Calculated properties

compound, symmetry, functional, electron effective mass [m_0]
rhombohedral AlVC2, R3m, LDA, 0.67